First-principles data

At the r²SCAN level, rhombohedral V3SiB4 (R-3m, no. 166) shows a volume of 9.4 Å³ per atom. At the r2SCAN+rVV10 level, rhombohedral AgCuF6 (R-3, no. 148) shows a largest atomic moment of 1.08 μB and a magnetisation of 0.00 T. According to HSE, RbNa(BF4)2 (P-3) has a calculated least direct gap of 10.26 eV. According to GGA-PBE, RbBe2Cl5 (P31m) has a calculated band gap of 5.27 eV. At the r2SCAN+U+rVV10 level, Tl3Fe2Cl9 (P63/mmc) shows a density of 4.93 g/cm³ and an energy above competing phases of -23 meV/atom. At the HSE level, CsAuO (Cmcm) shows a calculated band gap of 2.62 eV. According to r2SCAN+U+rVV10, MnCr2I6 (Pnnm) (remark: the magnetic order is undecided) has a largest atomic moment of 4.56 μB, a magnetisation of 0.11 T and a lead of parallel spins over the best other order of -1 meV per magnetic atom. At the G0W0@r2SCAN, before the exciton level, orthorhombic BaZn2(BO3)2 (P212121, no. 19) shows a calculated band gap by G0W0, before the exciton of 6.22 eV. At the r2SCAN+U level, orthorhombic FeOCl (Pca21, no. 29) shows a largest atomic moment of 3.74 μB, a magnetisation of 0.00 T and a lead of parallel spins over the best other order of -191.9 meV per magnetic atom. According to HSE, Ag3AsS4 (I-42m) has a formation energy of -0.16 eV per atom. At the r2SCAN+rVV10 level, tetragonal BaPbF4 (P4/nmm, no. 129) shows a density of 6.86 g/cm³ and a cohesive energy of 4.85 eV/atom. According to r2SCAN+rVV10, monoclinic CsI4 (P21/c, no. 14) has a volume of 45.6 Å³ per atom. According to r²SCAN, cubic Zr8Co9Sb8 (F-43m, no. 216) has a net magnetic moment of 0.12 μB per atom. According to GGA-PBE, tetragonal Zr2Ir2Sn (P4/mbm, no. 127) has a formation energy of -0.75 eV per atom. According to GGA-PBE, trigonal Tb2CH2 (P-3m1, no. 164) has a bulk modulus of 94 GPa. According to GGA-PBE, monoclinic NbOBr2 (C2, no. 5) has a density of 4.07 g/cm³, an energy above competing phases of -50 meV/atom and a cohesive energy of 4.81 eV/atom.